DFT results

BLYP predicts that BaFe2Se3 in Pnma has a formation energy per atom of -0.92 eV per atom.